DFT results

* Al3BAs4 (R3m, #160), As(B)⁰ defect, 32-atom simulation cell, with respect to the elemental phases: RPBE (remark: doubtful: it includes the strain energy of another functional's geometry) formation energy 0.2 eV
* Cu2Sb-type manganese aluminum germanide (P4/nmm, #129), Mn(Al)⁰ defect, 24-atom simulation cell, with respect to the elemental phases: DFT (r2SCAN) (remark: doubtful: it includes the strain energy of another functional's geometry) formation energy 0.5 eV
* ordered Ga0.75Al0.25As (Pm, #6), Li(i)⁰ defect, 32-atom simulation cell, with respect to the elemental phases: WC (remark: doubtful: it includes the strain energy of another functional's geometry) formation energy 0.0 eV
* Ca2GaSn (Amm2, #38), V(Ga)⁰ defect, 28-atom simulation cell, with respect to the elemental phases: DFT (PBEsol) formation energy 1.4 eV
* VMoN2 (P63/mmc, #194), Vac(V)⁰ defect, 32-atom simulation cell, with respect to the elemental phases: PET-OMat-S (machine-learned potential) formation energy 4.0 eV
* ordered Bi2Se0.5S0.5 (P-3m1, #164), V(Bi)⁰ defect (next to 3 Bi and 3 S), 36-atom simulation cell, with respect to the elemental phases: r2SCAN+D3(BJ) (remark: doubtful: it includes the strain energy of another functional's geometry) formation energy 0.9 eV
* HfZrMoN3 (P3m1, #156), V(N)⁰ defect (site 1 of 6), 48-atom simulation cell, with respect to the elemental phases: PET-OMAD-S (machine-learned potential) formation energy 3.5 eV
* zinc ferrite (ZnFe2O4) (I41/amd, #141), V(O)⁰ defect, 28-atom simulation cell, with respect to the elemental phases: DFT (PBE) (remark: doubtful) formation energy 2.7 eV
* Cd3ZnS4 (P1), neutral Li interstitial, 32-atom cell, from the pure elements: DFT (LDA) formation energy -0.2 eV
* In2GaAlO6 (P-6m2), neutral O vacancy (next to 3 Al), 30-atom cell, from the pure elements: PBE+D3 (remark: doubtful: it includes the strain energy of another functional's geometry) formation energy 6.2 eV
* ordered NaBr0.5Cl0.5 (P4/mmm, #123), Cl(Br)⁰ defect, 32-atom simulation cell, with respect to the elemental phases: DFT (PBEsol) formation energy -0.4 eV
* Al4HfZrC5 (R3m, #160), V(C)⁰ defect (site 5 of 5), 33-atom simulation cell, with respect to the elemental phases: DFT (PBEsol) (remark: doubtful: it includes the strain energy of another functional's geometry) formation energy 0.2 eV